{"compound": "an O vacancy near the interface of Al2O3 on Al0.25Ga0.75N(0001)", "system": "1.1 Å into the amorphous Al2O3 from interface 2, the N face, (000-1), of Al0.25Ga0.75N against Al2O3, at a site bonded to 3 Al", "method": "TASK", "remark": "one site in one model; one charge is only metastable; the glass itself may hold the carrier; the defect moves or rebonds away from this site; not converged with the cell's size; the same calculation in HSE06 missed its lab check", "Fermi level position above the Al₀.₂₅Ga₀.₇₅N VBM where the stable charge state changes between -1 and -2 [eV]": 4.03}